Computed values

DFT (r2SCAN) predicts that Co on Hf's site in monoclinic HfO2 in P21/c (net spin 2 μB at charge +1 and 3 μB at charge 0, in a metastable form at charge 0) (remark: the same atoms are lower as another defect; the spin is unsure; a lower electronic state was found; the carrier changes its orbital on the way; the host also self-traps holes; from an extrapolated curve; such barriers missed their lab check, and real ones can be far lower) has a classical capture barrier from the configuration-coordinate curves (hole capture at charge 0) of 0.08 eV and a Marcus capture barrier (hole capture at charge 0) of 0.09 eV.